First-principles data

r²SCAN gives Ga2ScBa3O8 (space group C2/m) a magnitude of e²qQ/h at the Ga site of 9.39 MHz and a highest pure quadrupole resonance frequency of gallium of 4.70 MHz.
r²SCAN gives the Mössbauer hyperfine parameters of 119Sn in SnMgSc6 (space group P4/mmm) a δIS (Sn, rel. to CaSnO3 or SnO2) of 1.59 mm/s, a quadrupole splitting (QS) at the Sn site of -0.07 mm/s, a tin electric field gradient (Vzz) of 0.80 ×10²¹ V/m² and a quadrupole asymmetry parameter for tin of 0.00.